First-principles data

## Au5Zn2Ga2 (C2/m), (001) surface, 10.5 Å film
GGA-PBEsol results
surface formation energy: 0.65 J/m^2

## BaAlSiF (P4/nmm, #129), neutral F vacancy (V_F), 32 atoms/cell
r²SCAN results
average outward displacement of the defect's nearest neighbors: 0.170 Å
maximum host-atom displacement: 0.189 Å

## Li₂Cd₂In₂Te₅Se (P1, #1)
HSE results
polycrystalline shear modulus in the Voigt-Reuss-Hill approximation: 13.33 GPa
E_VRH: 34.77 GPa
alloy formation enthalpy from the Cm parent compounds LiCdInSe₃ and LiCdInTe₃: -3.071 meV atom⁻¹
Poisson's ratio (Voigt–Reuss–Hill average): 0.304
aggregate compressional wave velocity VP: 3.070 km/s
vt (polycrystal): 1.628 km/s

## Nb₂WMo₄ (R3m, #160), Mn substituting for Mo (Mn_Mo) (next to 4 Mo and 4 Nb), on 1 of 16 sublattice sites
HSE results
density of states N(E) averaged over approximately EF ± 0.4 eV: 0.398 states/eV per atom

## SmTiGe (I4/mmm, #139)
PBEsol+SOC results
density of states N(E) averaged over approximately EF ± 0.2 eV: 3.273 states/eV per atom
max. atomic spin moment ms: 5.466 Bohr magnetons
largest single-atom μ_orb (magnitude): 1.817 Bohr magnetons

## BaBiLiSSe₂ (Cmcm, #63)
r²SCAN results
me*: 0.30 mₑ

## O1-nickel dioxide, Si substituting for Ni (Si_Ni), on 1 of 9 sublattice sites
PBEsol+DMFT results
largest lasting magnetic moment of any d shell in the paramagnetic regime: 0.000 Bohr magnetons
largest unscreened (instantaneous) d-shell local moment: 1.194 Bohr magnetons

## dittmarite-type KH₂NiPO₅(100) slab, 11.0-Å-thick slab
GGA-PBEsol results
surface formation energy: 0.45 J/m^2